Computed values

vacancy-ordered double perovskite HfCs2Br6 by TM => volume per atom 34 A^3/atom